First-principles data

Formula & Space group & System & Method & Energy cost of N2 loss [eV per molecule] & Mass of N2 liberated in step 1 per unit mass of starting material [%] \\
\hline
rock-salt ZrN & Fm-3m & species: N2 & r²SCAN & 7.34 & 6.7 \\